DFT results

Compound  Symmetry  System  Method  Average outward displacement of the defect's nearest neighbors [Å]  Displacement d_max of the most displaced host atom [Å]
ZrPd2Si2  Cmc21  neutral Si vacancy (5-fold site), 30-atom cell  r2SCAN  -0.120  0.346